At the r²SCAN level, Sn2AuAgSb2 in P-4m2 shows an excess enthalpy over a mechanical mixture of F-43m AgSnSb and F-43m AuSnSb of 0.089 meV per atom.